Simulation summary

At the r2SCAN+rVV10 level, Hg2K2Te2S (space group No. 12) shows a theoretical smallest valence-to-conduction band separation at the same k-point of 1.07 eV and a theoretical SOC-corrected band gap of 0.71 eV.